* Sc6 Si1 Sn2 (P31m, #157): r²SCAN near-Fermi-level density of states (DOS, window half-width ≈ 0.4 eV) 1.156 states/eV per atom
* ZnGaNS (Pmc21): HSE06 formation enthalpy -0.54 eV per atom
* Nb4 Si3 V1 (C2/c, #15), point defect v_Si[0] (next to 8 Nb and 2 Si), supercell size: 32 atoms, reference: pure elements: PET-OMat-S (machine-learned potential) defect formation enthalpy ΔHf 2.94 eV
* Bi2 Cl2 Mg1 Mn1 S4 (C2/m, #12): GGA-PBEsol (remark: not the ground state) electron effective mass m* 0.77 m_e
* WTe2 (tungsten ditelluride) (P-6m2, #187), freestanding sheet, 2-layer stack: HISS electron effective mass m* 0.26 m_e
* hexagonal yttrium oxide (P-3m1, #164), point defect Nb_Y, 1 of 18 replaced: r²SCAN (remark: doubtful) maximum local spin moment 1.143 μB
* Au1 Ga1 Mg2 Se4 (I-42m, #121), (100) facet, 11.9 Å slab: HSE06 surface energy 0.52 J/m2
* MgZn4S4Se (Imm2): GGA-PBEsol hole effective mass mh* harmonically averaged over directions 0.435 m_e, G_VRH 28.77 GPa, Young's modulus (Voigt–Reuss–Hill average) 76.07 GPa, Poisson's ratio νH in the Hill approximation 0.322, polycrystalline P-wave velocity 5.232 km/s
* Ti3FeAl3Si2 (P31m), Ga substituting for Si, 1 in 6: HSE06 (remark: doubtful: the cell isn't fully relaxed) near-Fermi-level density of states (DOS, window half-width ≈ 0.4 eV) 0.420 states/eV per atom
* Ti1 V3 (P4/nmm, #129), (101) facet, 8.7 Å slab: HSE06 WF 3.64 eV
* CdHg4Zn3Te8 (Cmm2), neutral Zn vacancy (site 1 of 2), 32-atom cell: r²SCAN calculated largest eigenvalue gap in the neighborhood of the Fermi level 0.576 eV, calculated occupied-unoccupied gap 0.000 eV
* Dy1 Li1 Se2 (R-3m, #166): HSE06 total magnetic moment per atom 1.25 μB/atom
* Co8 In1 (I4/mmm, #139), (001) facet, 5.3 Å slab: GGA-PBEsol surface energy 2.57 J/m2
* Mg6 S1 Se5 (P31m, #157): r²SCAN hole effective mass mh* harmonically averaged over directions 0.655 m_e, G_VRH 18.07 GPa, Young's modulus (Voigt–Reuss–Hill average) 48.58 GPa, c11 78.22 GPa, c12 43.05 GPa, c13 36.38 GPa
* Hf3ZrS5Te3 (Pm), neutral Te vacancy (next to 1 Hf and 2 Zr), 24-atom cell, from the pure elements: LDA (remark: doubtful: it includes the strain energy of another functional's geometry) defect formation enthalpy ΔHf 2.87 eV
* Ge1 Ta1 Y1 (P4/nmm, #129), point defect In_Ge, 1 of 8 replaced: HISS near-Fermi-level density of states (DOS, window half-width ≈ 0.4 eV) 0.564 states/eV per atom
* Sc4TiO4Se4 (C2/m), (001) surface, 16.2 Å film: r²SCAN mean nearest-neighbour distance 2.229 Å, separation of the film's two opposite outermost atomic planes 15.14 Å, shortest interatomic distance d_min 1.917 Å
* Al3 Pt1 Ru2 (Cmmm, #65), (100) facet, 8.4 Å slab: r2SCAN+D3(BJ) near-Fermi-level density of states (DOS, window half-width ≈ 0.2 eV) 0.517 states/eV per atom
* Co3 Fe8 Mn1 Ni4 (P4mm, #99): BEEF-vdW (remark: doubtful: it includes the strain energy of another functional's geometry) formation enthalpy 0.03 eV per atom
* Rh2 Ta1 (Cmcm, #63), (010) facet, 11.9 Å slab: r²SCAN WF 4.68 eV
* BaBPO5 (barium borophosphate) (P3121, #152), point defect N_O (next to 1 B and 1 P), 1 of 15 replaced: BLYP total magnetization of the cell 1 μB, maximum local spin moment 0.692 μB
* ordered Ba0.75Ca0.25Se (P4/mmm, #123), point defect V_Ca[0], 32-atom supercell: r²SCAN average outward movement of the atoms coordinating the defect site 0.294 Å, largest displacement magnitude among host-lattice atoms 0.316 Å
* defect chalcopyrite CdAl2S4 (I-4), Zn substituting for Al (site 2 of 2), 1 in 10: r²SCAN unit-cell parameter a 5.609 Å, cell parameter along the c axis 10.15 Å, ⟨d⟩ from the doped site to its 4 NNs 2.324 Å, ΔV_atom/V_atom 0.379 %
* Al1 Fe2 Ge1 (Pm-3m, #221), point defect Al_Fe[0], 32-atom supercell: r²SCAN near-Fermi-level density of states (DOS, window half-width ≈ 0.4 eV) 0.630 states/eV per atom
* F5 H2 K2 Mn1 O1 (P21/m, #11), point defect V_F[0] (next to 1 H and 1 Mn), supercell size: 44 atoms, reference: pure elements: HSE06 (remark: not the ground state; doubtful: it includes the strain energy of another functional's geometry) defect formation enthalpy ΔHf 4.01 eV
* Se1 Te2 (R3m, #160), freestanding sheet, 1L nanosheet: LDA hole effective mass mh* harmonically averaged over directions 0.613 m_e
* ZnHg3S2Se2 (C2): MACE-MPA-0 (machine-learned potential) G_VRH 15.84 GPa, Young's modulus (Voigt–Reuss–Hill average) 42.72 GPa, highest phonon frequency at q = 0 for the cell used in the calculation 252.1 cm^-1, mixing energy relative to Hg2SSe and Zn2SSe in the I-42d structure 9.694 meV/atom, Poisson's ratio νH in the Hill approximation 0.348, polycrystalline P-wave velocity 3.156 km/s
* Ni2 Sb1 Sn1 (Pmmn, #59), point defect Cd_Sb, 1 of 8 replaced: vdW-DF2 near-Fermi-level density of states (DOS, window half-width ≈ 0.4 eV) 0.496 states/eV per atom
* In4 Pd11 Si1 (Cm, #8), two dopants in close proximity: MACE-MPA-0 (machine-learned potential) defect–defect interaction energy (negative if attractive) -0.784 eV
* Ge4 Zr5 (P63/mcm, #193): vdW-DF3-opt2 near-Fermi-level density of states (DOS, window half-width ≈ 0.4 eV) 0.536 states/eV per atom
* Al1 C1 O1 Y1 (P63mc, #186): MACE-MPA-0 (machine-learned potential) (remark: without LO-TO splitting) highest phonon wavenumber at q = 0 (without LO–TO splitting) 659 cm^-1
* Al1 Co2 Cu2 Ta1 (Imm2, #44): r²SCAN calculated density 10.10 g/cm³, mean nearest-neighbour distance 2.449 Å, unit-cell parameter a 4.610 Å, unit cell dimension b 4.865 Å, cell parameter along the c axis 6.642 Å, Co–neighbour distance averaged over the 6 closest atoms 2.384 Å